{"compound": "Sn₂In₅", "space_group": "C2/m, #12", "system": "uniaxial [100] strain of +0.5%", "method": "SG4", "calculated E_gap [eV]": 0.00}
{"compound": "ordered Sn₀.₅Ge₀.₅S₀.₅Se₀.₅", "space_group": "P2₁/m, #11", "system": "(001) in-plane biaxial strain of -1%", "method": "B3LYP", "calculated E_gap [eV]": 1.76}